Simulation summary

When AlEt2Cl adsorbed on hydroxylated α-Al2O3(0001), with 15.3 bridging OH per nm² (molecularly adsorbed at 0.73 per nm²) is calculated with HSE06-D3//r2SCAN+rVV10 (remark: not checked against measurements; counts from the monomer, though the vapour can be largely dimers), the ΔE_ads (negative means binding) is -2.17 eV.